DFT-PBE run on ordered Hf0.5Zr0.5C (R-3m) (remark: doubtful: it includes the strain energy of another functional's geometry) finished: E_form = -0.99 eV atom⁻¹
DFT-PBE run on elemental ruthenium (Ru), (001)-oriented film, thickness ~9 Å, Ir replacing the outermost Ru atoms finished: density of states N(E) averaged over approximately E_F ± 0.2 eV = 1.329 states/eV per atom